DFT results

transition-state theory on optB88-vdW//r2SCAN+rVV10 run on a-HfO2 slab with 6.7 surface OH per nm², reaction O-H* + HfCl4 → O-HfCl3* + HCl at a full inhibitor layer of trichloro(propyl)silane (bound by Si(nPr)Cl3 + H* → SiC3H7Cl2* + HCl; 2.5 per nm²), less one molecule per cell,, lateral cell area 1.19 nm², under 10 Pa of gas (remark: not checked against measurements; one patch of a glass that a learned potential made; with estimated vibrations) finished: activation energy of the reaction from the adsorbed state, from the local Arrhenius slope at 250 °C = 0.87 eV, decadic logarithm of the rate coefficient in s⁻¹ for reaction out of the adsorbed state at 250 °C = 4.7, log10 of the reverse rate constant in s⁻¹ at 250 °C = 8.2, E_a,des of the gaseous product at 250 °C (Arrhenius) = 0.24 eV, log10 k_des (k_des in s⁻¹) for the gaseous product at 250 °C = 11.9, log10 of the reactive sticking coefficient at 250 °C = 0.0